DFT results

nitrided SiO2 film on the Si(001) substrate, Si atom (bonded to 3 O at 1.61 to 1.62 Å and 1 N at 1.73 Å; 2.1 Å from the defect's centre; 1.7 Å into the amorphous SiO2 from the interface) at an N dangling bond (backed by two Si) with added F (charge 0; 2.1 Å into the amorphous SiO2 from the interface) in a stack | HSE06 ΔSCF (remark: atoms' shifts narrowly missed their lab check; one small model of the interface; the frozen core made Si's shifts 12% too large in test molecules) | core-level Si 2p binding-energy shift (relative to the same atom without the defect) 0.22 eV